{"compound": "AgInGa2", "space_group": "P4/mmm", "system": "neutral Ga-on-Ag antisite, 32-atom cell, from the pure elements", "method": "r²SCAN", "formation energy [eV]": 0.09}
{"compound": "Ir2Zr2La", "space_group": "I4/mmm", "system": "(100)-oriented surface, thickness t = 9.0 Å", "method": "BEEF-vdW", "remark": "doubtful: it includes the strain energy of another functional's geometry", "surface energy [J/m²]": 1.60}
{"compound": "Sn2Pt9Hf", "space_group": "P4/mmm", "method": "BEEF-vdW", "density of states within about 0.4 eV of the Fermi level [states/eV per atom]": 0.320}
{"compound": "FeCo2Pt", "space_group": "P4mm", "method": "HSE", "theoretical band gap [eV]": 0.00}
{"compound": "Ta3WSe8", "space_group": "Cm", "system": "sheet, 1 layer", "method": "r2SCAN+D3(BJ)", "formation energy [eV per atom]": -0.75}
{"compound": "BiAuKRb", "space_group": "Ama2", "system": "Sn-for-Bi substitution (Sn(Bi)), 1 in every 8 substituted", "method": "GGA-PBEsol", "substitution energy [eV]": 0.69}
{"compound": "wolframite-type indium orthovanadate", "space_group": "P2/c", "system": "Rh-for-In substitution (Rh(In)), 1 in every 4 substituted", "method": "PBEsol+DMFT", "largest lasting moment of a d shell in the paramagnet [μB]": 0.024, "largest instantaneous moment of a d shell [μB]": 1.109}
{"compound": "HgAsP", "space_group": "R3m", "system": "(11-20)-oriented surface, thickness t = 8.7 Å", "method": "HISS+SOC", "remark": "doubtful: it includes the strain energy of another functional's geometry", "surface energy [J/m²]": 0.47}